* Al3BSbAs3 (space group Amm2, no. 38): DFT-LDA enthalpy of formation -0.19 eV/atom
* CsCuCdS2 (space group Cmme): DFT (PBEsol) calculated direct band gap 2.261 eV